- Ba3Pt3Zn intermetallic in Cmcm, No. 63: r²SCAN field gradient Vzz (Zn) 9.23 ×10²¹ V/m², field gradient's asymmetry (Zn) 0.84, quadrupole coupling size (Zn) 27.2 MHz, highest NQR line (Zn) 7.39 MHz
- NaLiCoCl4 in C2: r2SCAN+U+rVV10 field gradient Vzz (Na) -0.50 ×10²¹ V/m², field gradient's asymmetry (Na) 0.11, quadrupole coupling size (Na) 1.25 MHz, highest NQR line (Na) 0.626 MHz, field gradient Vzz (Li) -0.115 ×10²¹ V/m², field gradient's asymmetry (Li) 0.29